Simulation summary

According to ωB97X-D3(BJ), gaseous ScF2⁺ (singlet, cation of: scandium difluoride) has a r(Sc-F) (center to ligand) of 1.763 Å and a F-Sc-F bond angle of 116 deg.